Computed values

Mg3 P2 S9 Te10 Zn18 (Cm, monoclinic), dopants on mutually distant sites
functional: HSE06
remark: doubtful: it includes the strain energy of another functional's geometry
binding energy E_b of the defect pair (negative for attraction): -0.134 eV

Fe2 Mn1 Ni2 Pd1(110) surface (P4/mmm, tetragonal), t_film = 7.4 Å
functional: r²SCAN+rVV10
average DOS within approximately ±0.2 eV of the Fermi level: 0.629 states/eV per atom
spin polarisation in the vicinity of the Fermi level: -50.75 %
maximum atom-resolved spin moment: 4.146 Bohr magnetons

Bi3 La4 Mg4 O2 Sb1 (Amm2, orthorhombic)
functional: PBEsol
formation enthalpy: -1.29 eV per atom

Ca2 Ge4 Pt3 Ta1 (C222, orthorhombic), substitutional Sb on the Ge site (SbGe) (site 3 of 3), substituted fraction x = 1/12
functional: HSE06
average DOS within approximately ±0.4 eV of the Fermi level: 0.315 states/eV per atom